Computed values

DFT-r2SCAN predicts that La3Pd4Sn4 (Immm) has an imaginary part of the dielectric constant due to interband transitions at 3 eV of 12 and an imaginary part of the dielectric constant due to interband transitions at 5 eV of 8.0.

DFT-r2SCAN predicts that MgIrPdGa (F-43m) has an imaginary part of the dielectric constant due to interband transitions at 0.5 eV of 51, an imaginary part of the dielectric constant due to interband transitions at 0.75 eV of 37, an imaginary part of the dielectric constant due to interband transitions at 1 eV of 29, an imaginary part of the dielectric constant due to interband transitions at 1.25 eV of 20, an imaginary part of the dielectric constant due to interband transitions at 1.5 eV of 17 and an imaginary part of the dielectric constant due to interband transitions at 2 eV of 12.

DFT-r2SCAN predicts that CsPb2F7 (Cmmm) has an imaginary part of the dielectric constant due to interband transitions at 0.5 eV of 3.1, an imaginary part of the dielectric constant due to interband transitions at 0.75 eV of 4.7, an imaginary part of the dielectric constant due to interband transitions at 1 eV of 1.3, an imaginary part of the dielectric constant due to interband transitions at 1.25 eV of 0.62, an imaginary part of the dielectric constant due to interband transitions at 1.5 eV of 0.37 and an imaginary part of the dielectric constant due to interband transitions at 2 eV of 0.08.

DFT-r2SCAN predicts that BaZn2Sn2 (P4/nmm) has an imaginary part of the dielectric constant due to interband transitions at 3 eV of 18 and an imaginary part of the dielectric constant due to interband transitions at 5 eV of 5.3.

r2SCAN+rVV10 gives La4PSe3 (Cmmm) an imaginary part of the dielectric constant due to interband transitions at 3 eV of 3.6 and an imaginary part of the dielectric constant due to interband transitions at 5 eV of 6.9.

DFT-r2SCAN gives Ba2Ag3AuGa4 (P-4m2) an imaginary part of the dielectric constant due to interband transitions at 3 eV of 4.8 and an imaginary part of the dielectric constant due to interband transitions at 5 eV of 5.5.

DFT-r2SCAN gives YPt6Ga (P4/mmm) an imaginary part of the dielectric constant due to interband transitions at 3 eV of 17 and an imaginary part of the dielectric constant due to interband transitions at 5 eV of 8.7.

DFT-r2SCAN gives CaY2Pd2 (P4/mbm) an imaginary part of the dielectric constant due to interband transitions at 3 eV of 7.2 and an imaginary part of the dielectric constant due to interband transitions at 5 eV of 5.9.

r2SCAN+rVV10 predicts that La4IrAsSe2 (P2/m) has an imaginary part of the dielectric constant due to interband transitions at 0.5 eV of 26, an imaginary part of the dielectric constant due to interband transitions at 0.75 eV of 7.4, an imaginary part of the dielectric constant due to interband transitions at 1 eV of 3.7, an imaginary part of the dielectric constant due to interband transitions at 1.25 eV of 2.7, an imaginary part of the dielectric constant due to interband transitions at 1.5 eV of 3.0 and an imaginary part of the dielectric constant due to interband transitions at 2 eV of 3.9.

DFT-r2SCAN gives CuS (P63mc) an imaginary part of the dielectric constant due to interband transitions at 0.5 eV of 25, an imaginary part of the dielectric constant due to interband transitions at 0.75 eV of 18, an imaginary part of the dielectric constant due to interband transitions at 1 eV of 18, an imaginary part of the dielectric constant due to interband transitions at 1.25 eV of 11, an imaginary part of the dielectric constant due to interband transitions at 1.5 eV of 4.1 and an imaginary part of the dielectric constant due to interband transitions at 2 eV of 0.74.

DFT-r2SCAN predicts that Sc3Ti2TaN6 (C2/m) has an imaginary part of the dielectric constant due to interband transitions at 3 eV of 2.8 and an imaginary part of the dielectric constant due to interband transitions at 5 eV of 5.4.

DFT-r2SCAN gives Sr2Pd4AgSb3 (P-4m2) an imaginary part of the dielectric constant due to interband transitions at 0.5 eV of 39, an imaginary part of the dielectric constant due to interband transitions at 0.75 eV of 26, an imaginary part of the dielectric constant due to interband transitions at 1 eV of 22, an imaginary part of the dielectric constant due to interband transitions at 1.25 eV of 15, an imaginary part of the dielectric constant due to interband transitions at 1.5 eV of 14 and an imaginary part of the dielectric constant due to interband transitions at 2 eV of 11.

DFT-r2SCAN predicts that CoNiPd2 (P4/mmm) has an imaginary part of the dielectric constant due to interband transitions at 3 eV of 11 and an imaginary part of the dielectric constant due to interband transitions at 5 eV of 5.0.

DFT-r2SCAN predicts that W3Ru3Pt2 (Pmmm) has an imaginary part of the dielectric constant due to interband transitions at 0.5 eV of 91, an imaginary part of the dielectric constant due to interband transitions at 0.75 eV of 84, an imaginary part of the dielectric constant due to interband transitions at 1 eV of 67, an imaginary part of the dielectric constant due to interband transitions at 1.25 eV of 51, an imaginary part of the dielectric constant due to interband transitions at 1.5 eV of 45 and an imaginary part of the dielectric constant due to interband transitions at 2 eV of 39.

DFT-r2SCAN gives TiAl3-type Pd3In (I4/mmm) an imaginary part of the dielectric constant due to interband transitions at 0.5 eV of 19, an imaginary part of the dielectric constant due to interband transitions at 0.75 eV of 18, an imaginary part of the dielectric constant due to interband transitions at 1 eV of 21, an imaginary part of the dielectric constant due to interband transitions at 1.25 eV of 27, an imaginary part of the dielectric constant due to interband transitions at 1.5 eV of 29 and an imaginary part of the dielectric constant due to interband transitions at 2 eV of 20.

DFT-r2SCAN predicts that BaSrAg5Al5 (Amm2) has an imaginary part of the dielectric constant due to interband transitions at 0.5 eV of 76, an imaginary part of the dielectric constant due to interband transitions at 0.75 eV of 40, an imaginary part of the dielectric constant due to interband transitions at 1 eV of 25, an imaginary part of the dielectric constant due to interband transitions at 1.25 eV of 26, an imaginary part of the dielectric constant due to interband transitions at 1.5 eV of 27 and an imaginary part of the dielectric constant due to interband transitions at 2 eV of 24.